We ran r2SCAN+rVV10 on a top Zr atom (originally bonded to 6 F) carrying 2 N2H4 on β-ZrF₄(100) slab (1.54 nm² cell) (remark: a state may be metastable) and found that its Bader charge of the Zr atom is 2.79 e, its total Bader charge of the ligands is 0.37 e, its outward displacement of the Zr atom is 0.20 Å, its length of the Zr atom's shortest bond to the surface is 2.11 Å and its number of the Zr atom's remaining bonds to the surface is 5.